Computed values

| Compound | Symmetry | Case | Functional | Remark | Result |
|---|---|---|---|---|---|
| OC(O)CCO* → CC(O)O* + CO* on Ir(100) | - | - | RPBE//rev-vdW-DF2 | - | activation barrier from the adsorbed reactant 0.48 eV |
| Si | Fd-3m | Cd on Si's site at the Lomer edge dislocation, Burgers vector 1/2⟨110⟩, line along ⟨110⟩, glide plane (001), core structure: 5/7 ring, one defect per 15.4 Å of line | r²SCAN | not checked against measurements; the crystal between the cell's cores is strongly sheared | transition level above the bulk valence band (-1/-2, at the core) 0.49 eV; transition level above the bulk valence band (+1/0, in the bulk) 0.07 eV; transition level above the bulk valence band (0/-1, in the bulk) 0.30 eV; transition level above the bulk valence band (-1/-2, in the bulk) 0.63 eV |
| wurtzite GaN | P63mc | Cd on Ga's site next to Cd on Ga's site, charge -1, spin 1/2, about Cs symmetry, nucleus: Cd with 4 N at 2.15 to 2.19 Å, part of the defect, 2.19 Å from the atom with the most spin, the higher in isotropic coupling's size of 2 such | DD-PBE0 on HSE06 geometries | the isotropic part lacks core polarization | isotropic ¹¹¹Cd hyperfine coupling a 242 MHz; axial ¹¹¹Cd hyperfine coupling b (A∥ = a + 2b) -29.0 MHz |
| (101) surface of α-cristobalite SiO₂ with 4.9 Q³ silanols/nm² | - | band of the torsion of OH bonded to Si (one mode per cell) at the reacting site before the step O-HfCl3* + MeOH → O-HfCl2(OMe)* + HCl (earlier: HfCl4 binds at O-H and loses Cl as HCl), 1.6 nm² cell | GGA-PBEsol | such values missed their lab check in r2SCAN+rVV10 | harmonic wavenumber 529 cm-1 |
| thermal Ni(tmeda)Cl₂/CH₃CH₂OH ALD process for Ni on Ni(111) | - | doses: 10 Pa for 2 s then 100 Pa for 10 s, with 5 s purges, tmeda: tetramethylethylenediamine | a mean-field microkinetic model on rev-vdW-DF2 (worse than guessing on published processes) | this model missed its lab check; may miss an oxide, with no Hubbard U; the model has no sink for the precursor's carbon, so any that stays limits growth; no growth of Ni, with solid C favoured; that may be false, as this functional puts deposition too far uphill | net Ni growth per cycle (400 °C) 0.063 atoms/nm² |
| reaction Rh(EtCp)(chd)* → Rh(cyclo[CH2CHCHCHCHCH])(EtCp)* + H* on Rh(111) precovered with 7.6 O per nm² | - | 1.57 nm² cell, chd: 1,3-cyclohexadiene | r2SCAN+rVV10//rev-vdW-DF2 | the same calculation in rev-vdW-DF2 missed its lab check on clean surfaces' barriers; the energy of spin polarization is rev-vdW-DF2's; the layer rearranges into a lower form than its reference; includes a transfer of charge that depends on the cell, and is probably overstated; the layer has a lower arrangement that the search missed; counts from the reactant's rearranged layer; the top may be too high, as its layer is in a higher form than the reactant's; the search may have missed a lower arrangement of the layer; the slab's lower magnetic state isn't used | activation barrier from the adsorbed reactant 0.17 eV |
| gaseous MgCp(iPr)⁺ | - | doublet, cation of: (cyclopentadienyl)(isopropyl)magnesium | ωB97X-D3(BJ) | - | Hirshfeld charge on the Mg atom 0.63 e; Hirshfeld charge on the cyclopentadienyl ligand -0.05 e; Hirshfeld charge on the isopropyl ligand 0.42 e; Hirshfeld spin population on the Mg atom 0.11; Hirshfeld spin population on the cyclopentadienyl ligand 0.01; Hirshfeld spin population on the isopropyl ligand 0.88 |
| aluminum nitride (AlN) | - | Sc_Al-Li_Al, charge -2, atom: Sc with 5 N at 1.96 to 2.85 Å, part of the defect | r2SCAN ΔSCF | such values missed their lab check, which had only other elements | core-level Sc 2p binding-energy shift (relative to Sc on Al's site at charge 0) -1.27 eV; initial-state part of the Sc 2p shift (relative to Sc on Al's site at charge 0) -1.25 eV; final-state (screening) part of the Sc 2p shift (relative to Sc on Al's site at charge 0) -0.02 eV |
| a-HfO₂ with 6.7 surface OH sites per nm² | - | band of the bend of OH bonded to two Hf (mixed with the antisymmetric Hf-O stretch of OH bonded to two Hf; the 5th highest in wavenumber of 6 such; 3 modes per cell) at the reacting site before the step O-H* + O-HfCl3* → (O)2HfCl2* + HCl (earlier: HfCl4 binds at O-H and loses Cl as HCl), 1.2 nm² cell | GGA-PBEsol | not checked against measurements; one small patch, and a learned potential made the glass | infrared intensity (per cell, field normal to the surface) 68 km/mol |
| gaseous Ga(O2CH) | - | name: (formato)gallium | G0W0@ωB97X-D3(BJ)//ωB97X-D3(BJ) | not checked against measurements | binding energy of occupied level 8 (counted from the highest, with levels of like energy grouped) 26.7 eV; binding energy of occupied level 9 (counted from the highest, with levels of like energy grouped) 30.4 eV; binding energy of occupied level 10 (counted from the highest, with levels of like energy grouped) 33.5 eV |
| Al₂O₃ on (0001)-oriented Al₀.₂₅Ga₀.₇₅N | - | Al atom (bonded to 4 O at 1.73 to 1.81 Å; 2.2 Å from the defect's centre; 2.6 Å into the amorphous Al2O3 from the interface at the Ga face (0001) of Al0.25Ga0.75N) at an O vacancy (charge +2; 3.0 Å into the amorphous Al2O3 from the interface at the Ga face (0001) of Al0.25Ga0.75N) in a stack | HSE | one small model of the interface; the glass has partly ordered | intrinsic-atomic-orbital (IAO) charge of Al (ground state) 1.32 e |
| bare α-Al2O3(1-102) | - | etch step *Al + *OH + HF(g) → *Al-F + H2O(g) (HF turning OH into H2O; once the site has reacted with 1 HF), 1.22 nm² cell | RPBE//r2SCAN+rVV10 | not checked against measurements; other bonds change too | reaction energy (from the separated reactants to the separated products, at the best site found) -0.06 eV |
| gas-phase conversion of MoOCl₄ to MoO(CH₃S)Cl₃ via protonolysis by CH₃SH with release of HCl | - | - | ωB97M-V//ωB97X-D3(BJ) | this method missed its lab check on activation energies | activation enthalpy at 298 K (from separated reactants, singlet path) 13.4 kJ/mol |
| perovskite KTaO₃:Nb (1 Nb_Ta per 8 f.u.) | - | stress-free, space group R3m, pseudocubic axes a ≤ b ≤ c | r2SCAN+rVV10 | not checked against measurements; functionals disagree on whether it's polar; the soft mode is very sensitive to the pseudopotentials; the cell is polar, so this may be a frozen ferroelectric's response; includes local shifts around the defects | ionic polarization from formal charges 4.0 μC/cm² |
| crystalline LaF₃ | P-3c1 | etch reaction LaF3(s) + 3 Hacnac(g) → La(acnac)3(g) + 3 HF(g) (acnac = 4-iminopent-2-en-2-olate) | ωB97M-V//r2SCAN+rVV10 | only r2SCAN+rVV10 has a lab check's verdict | overall reaction energy per atom removed 4.96 eV |
| reaction Ru(PhEt)(chd)(g) + O3(g) → Ru(s) + PhEt(g) + C6H6(g) + O2(g) + H2O(g) | - | PhEt: ethylbenzene, chd: 1,3-cyclohexadiene | r2SCAN+rVV10//rev-vdW-DF2 | this method missed its lab check, putting depositions too far uphill | electronic reaction energy -5.12 eV; reaction free energy with each gas at 1 bar (200 °C) -6.71 eV; reaction free energy with each gas at 1 bar (300 °C) -7.03 eV; reaction free energy with each gas at 1 bar (400 °C) -7.35 eV |
| amorphous SnO2 | - | reaction Sn-O + HCl → Sn-Cl + H-O of one molecule with one Sn-O bond, at one 2.22 Å bond picked as typical, with the attacked Sn bonded to 7 O, and the leaving O to 3 Sn at angles of 113° and 139° to the bond | PBE0-D3(BJ) on r2SCAN+rVV10 geometries | a learned potential made the glass; the molecule falls apart with no barrier; the attacked bond doesn't fully break | theoretical gap of the cell at Γ (in the product) 2.72 eV |
| zinc oxide (ZnO) | - | C_O defect, net spin 1 μB at charge +3 and 0 μB at charge +2, in a metastable form at charge +3 | HSE06 + one-dimensional multiphonon theory | one charge is never the lowest (negative U); the repulsion is overstated; such values missed their lab check badly, and real capture can be far faster | direct multiphonon capture cross-section at 300 K (hole capture at charge +2) 2.1e-20 cm²; direct multiphonon capture cross-section at 150 K (hole capture at charge +2) 7.1e-22 cm²; direct multiphonon capture cross-section at 450 K (hole capture at charge +2) 9.3e-20 cm²; direct multiphonon capture coefficient at 300 K (hole capture at charge +2) 1.9e-13 cm³/s; activation energy of the capture cross-section near 300 K (hole capture at charge +2) 0.11 eV |
| neutral Si–O bond hydrolysis in Si(OH)₂F–OSi(OH)₃ (SiO₂ cluster model) in water | - | 4 further explicit waters, in pure water, associative path | ωB97M-V/SMD//B3LYP-D4 | this method missed its lab check | gas-phase electronic part of the Gibbs energy barrier at 25 °C -34.3 kJ/mol; continuum solvation part of the Gibbs energy barrier at 25 °C 7.8 kJ/mol; zero-point part of the Gibbs energy barrier at 25 °C 13.2 kJ/mol; thermal enthalpy part of the Gibbs energy barrier at 25 °C -9.9 kJ/mol; entropic (-TΔS) part of the Gibbs energy barrier at 25 °C 73.4 kJ/mol |
| bare W(110) | - | N atom (bonded to 2 C and Hf) of intact adsorbed Hf(NEtMe)4, coverage 0.67 per nm² | r2SCAN+rVV10 | - | bond length N-C 1.45 Å; bond length N-Hf 2.08 Å; height above the adsorbate-free surface's top heavy atom 4.8 Å |
| pristine (1̄11) facet of m-ZrO₂ | - | surface O atom (bonded to 3 Zr, and to Sn of the adsorbate; 0.4 Å below the adsorbate-free surface's top heavy atom) beside intact adsorbed Sn(NMe2)4, coverage 0.75 per nm² | PBEsol ΔSCF on r2SCAN+rVV10 geometries | its lab check passed, but had no case like this | core-level O 1s binding energy (from the vacuum level of the adsorbate-free surface, calibrated to one measured line) 535.08 eV; core-level O 1s binding-energy shift (relative to the substrate's own line) -0.26 eV |
| bcc Mo Σ13 (431)[1̄11] symmetric tilt grain boundary containing Sb | - | one solute atom per 1.01 nm² | GGA-PBEsol | only its sign in r2SCAN was checked against measurements | Rice-Wang change in the work of separation per solute atom (negative if embrittling) (solute at its most stable site on either fracture surface) -2.42 eV |
| zinc-blende GaP | F-43m | Zn on Ga's site next to a vacancy of P, charge +2, atom: P with 1 Zn at 2.29 Å and 3 Ga at 2.34 to 2.37 Å, 2.3 Å from the defect | r2SCAN ΔSCF | such values missed their lab check, which had only other elements; one k-point can split like atoms by about 0.3 eV | core-level P 2p binding-energy shift (relative to the perfect crystal) 0.26 eV; initial-state part of the P 2p shift (relative to the perfect crystal) 0.23 eV; final-state (screening) part of the P 2p shift (relative to the perfect crystal) 0.03 eV |
| tetragonal (P42/nmc) HfO2 with Gd on 6.25% of the cation sites and compensating vacancies on 1.56% of the O sites | - | clamped to the polar phase's (001) plane at 0% biaxial strain, in its own lowest orientation, one quasi-random Hf30Gd2O63 cell | GGA-PBEsol | not checked against measurements; the tetragonal cell is distorted, and is tetragonal only on average | middle edge of the pseudocubic cell 5.097 Å |